Calculations on Cu2Al3 [P-3m1, no. 164] with PW91 yield a theoretical band gap of 0.0 eV.
With GLLB-SC, we obtain for α-MgCl2 [R-3m] a hole effective mass (harmonic mean over directions) of 1.476 m0.
Calculations on the (010) surface of Ti2CrN3 [Immm] (4.2 Å film) with DFT-PBE yield an average DOS within approximately ±0.2 eV of the Fermi level of 0.429 states/eV per atom, a spin polarization P close to the Fermi level of 2.18 % and a maximum spin magnetic moment on a single atom of 2.169 μB.
Calculations on ordered CuI0.5Cl0.5 [P-4m2, no. 115] with DFT-PBEsol (remark: doubtful) yield a n_avg (long-wavelength limit, mean over directions) of 2.528.
Calculations on the (100) surface of TiMoSi2 [Pmn21] (5.9 Å film) with WC yield an average DOS within approximately ±0.2 eV of the Fermi level of 0.741 states/eV per atom.
With DFT-r2SCAN, we obtain for the (110) surface of B2 LuAu [Pm-3m] (5.0 Å film) an average DOS within approximately ±0.2 eV of the Fermi level of 0.645 states/eV per atom.
Calculations on MgCdSSe (11-20) [R3m, no. 160] (8.3 Å film) with DFT-PBEsol yield an average nearest-neighbor distance ⟨dNN⟩ of 2.453 Å, a film thickness (nucleus to nucleus) of 6.738 Å and a shortest nearest-neighbor distance of 2.380 Å.
With r2SCAN+D3(BJ), we obtain for a neutral native Cd interstitial in rocksalt cadmium(II) sulfide [Fm-3m, no. 225] (32-atom cell, S-rich) (remark: doubtful: it includes the strain energy of another functional's geometry) a ΔEf of 4.1 eV.